Calculated properties

ordered In0.875Al0.125P (No. 216) by DFT (r2SCAN) (remark: signs depend on the cell's orientation) -> SHG coefficient d14 -54.8 pm/V
Zn2AlO2N (No. 36) by DFT (r2SCAN) (remark: signs depend on the cell's orientation) -> SHG coefficient d33 5.72 pm/V, SHG coefficient d31 -1.53 pm/V, SHG coefficient d32 0.28 pm/V
CaGa2O4 (calcium gallate) (No. 40) by DFT (r2SCAN) (remark: signs depend on the cell's orientation) -> SHG coefficient d33 1.48 pm/V, SHG coefficient d32 -0.70 pm/V, SHG coefficient d31 -0.43 pm/V
BaAu2SiSe3S (No. 1) by DFT (r2SCAN) (remark: signs depend on the cell's orientation) -> SHG coefficient d22 -1.45 pm/V, SHG coefficient d11 1.15 pm/V, SHG coefficient d31 0.08 pm/V, SHG coefficient d14 0.02 pm/V
K3Ta3O6(BO3)2 (No. 189) by DFT (r2SCAN) (remark: signs depend on the cell's orientation) -> SHG coefficient d11 0.88 pm/V
BiScO3 (bismuth scandate) (No. 160) by DFT (r2SCAN) (remark: signs depend on the cell's orientation) -> SHG coefficient d33 -6.52 pm/V, SHG coefficient d31 -6.17 pm/V, SHG coefficient d22 0.47 pm/V
Cu2WTe4 (No. 121) by DFT (r2SCAN) (remark: signs depend on the cell's orientation) -> SHG coefficient d14 133 pm/V
Cu2HgSiS4 (No. 31) by DFT (r2SCAN) (remark: signs depend on the cell's orientation) -> SHG coefficient d33 -30.0 pm/V, SHG coefficient d31 22.0 pm/V, SHG coefficient d32 0.82 pm/V
BaAl2Sb2O7 (No. 155) by DFT (r2SCAN) (remark: signs depend on the cell's orientation) -> SHG coefficient d11 -2.38 pm/V
Mg2CdZn2S5 (I-4m2) by DFT (r2SCAN) (remark: signs depend on the cell's orientation) -> SHG coefficient d31 -5.91 pm/V
half-Heusler TiRhSb by DFT (r2SCAN) (remark: signs depend on the cell's orientation) -> SHG coefficient d14 13.1 pm/V
SrGaPO (No. 186) by DFT (r2SCAN) (remark: signs depend on the cell's orientation) -> SHG coefficient d33 -5.87 pm/V, SHG coefficient d31 -1.14 pm/V
Mg2HgZn2Se5 (No. 119) by DFT (r2SCAN) (remark: signs depend on the cell's orientation) -> SHG coefficient d31 -25.5 pm/V
CdZnSe2 (P3m1) by DFT (r2SCAN) (remark: signs depend on the cell's orientation) -> SHG coefficient d33 37.0 pm/V, SHG coefficient d31 -7.96 pm/V, SHG coefficient d22 -1.18 pm/V
HfNb(PO4)3 (No. 161) by DFT (r2SCAN) (remark: signs depend on the cell's orientation) -> SHG coefficient d33 -2.74 pm/V, SHG coefficient d22 1.56 pm/V, SHG coefficient d31 1.02 pm/V
Ag2SO4 (I-42m) by DFT (r2SCAN) (remark: signs depend on the cell's orientation) -> SHG coefficient d14 0.54 pm/V
SbSeS5 (P1) by DFT (r2SCAN) (remark: signs depend on the cell's orientation) -> SHG coefficient d22 36.4 pm/V, SHG coefficient d11 17.7 pm/V, SHG coefficient d32 17.1 pm/V, SHG coefficient d13 -16.8 pm/V, SHG coefficient d14 -11.2 pm/V, SHG coefficient d23 10.7 pm/V
LaY2ScSe6 (R3) by DFT (r2SCAN) (remark: signs depend on the cell's orientation) -> SHG coefficient d22 -4.71 pm/V, SHG coefficient d11 4.50 pm/V, SHG coefficient d31 -3.91 pm/V, SHG coefficient d33 -3.18 pm/V
ScInS2 (No. 160) by DFT (r2SCAN) (remark: signs depend on the cell's orientation) -> SHG coefficient d33 -64.8 pm/V, SHG coefficient d22 22.8 pm/V, SHG coefficient d31 10.5 pm/V
Na2PdS2 (No. 36) by DFT (r2SCAN) (remark: signs depend on the cell's orientation) -> SHG coefficient d31 30.9 pm/V, SHG coefficient d33 6.01 pm/V, SHG coefficient d32 -1.50 pm/V
W3Se4S2 (No. 187) by DFT (r2SCAN) (remark: signs depend on the cell's orientation) -> SHG coefficient d22 -5.58 pm/V
LaZr3F15 (R3m) by DFT (r2SCAN) (remark: signs depend on the cell's orientation) -> SHG coefficient d33 -0.26 pm/V, SHG coefficient d22 -0.24 pm/V, SHG coefficient d31 0.18 pm/V
ordered CdTe0.75Se0.25 (No. 25) by DFT (r2SCAN) (remark: signs depend on the cell's orientation) -> SHG coefficient d32 -61.3 pm/V, SHG coefficient d31 59.2 pm/V, SHG coefficient d33 0.17 pm/V
MoO3 (molybdic oxide) (No. 161) by DFT (r2SCAN) (remark: signs depend on the cell's orientation) -> SHG coefficient d33 31.7 pm/V, SHG coefficient d31 26.3 pm/V, SHG coefficient d22 15.0 pm/V
PbTeO3 (lead tellurite) (No. 76) by DFT (r2SCAN) (remark: signs depend on the cell's orientation) -> SHG coefficient d31 -0.97 pm/V, SHG coefficient d33 -0.48 pm/V
LiHSeO3 (lithium hydrogen selenite) (No. 19) by DFT (r2SCAN) (remark: signs depend on the cell's orientation) -> SHG coefficient d14 0.35 pm/V
AgInSiSe4 (No. 82) by DFT (r2SCAN) (remark: signs depend on the cell's orientation) -> SHG coefficient d14 37.0 pm/V, SHG coefficient d31 -25.8 pm/V
NbOCl3 (niobium(V) oxychloride) (No. 113) by DFT (r2SCAN) (remark: signs depend on the cell's orientation) -> SHG coefficient d14 0.26 pm/V
Ba2MgAsP (No. 36) by DFT (r2SCAN) (remark: signs depend on the cell's orientation) -> SHG coefficient d33 28.3 pm/V, SHG coefficient d31 -13.2 pm/V, SHG coefficient d32 -5.93 pm/V
Ca3In2O6 (No. 26) by DFT (r2SCAN) (remark: signs depend on the cell's orientation) -> SHG coefficient d33 0.78 pm/V, SHG coefficient d31 -0.09 pm/V, SHG coefficient d32 -0.09 pm/V
AlSe (aluminum monoselenide) (No. 187) by DFT (r2SCAN) (remark: signs depend on the cell's orientation) -> SHG coefficient d22 -15.2 pm/V
CaB5O7F3 (No. 36) by DFT (r2SCAN) (remark: signs depend on the cell's orientation) -> SHG coefficient d31 -1.12 pm/V, SHG coefficient d33 0.87 pm/V, SHG coefficient d32 0.37 pm/V